KNiCu5AlAs2 (R3m) by r2SCAN => Wulff-averaged surface energy 0.79 J m⁻², area fraction of the dominant facet family in the Wulff shape 42 %, equilibrium crystal shape (ECS) flatness 1.71, elongation of the equilibrium crystal habit 1, Wulff crystal sphericity 0.87, E_f of a 5 nm nanoparticle -0.171 eV per atom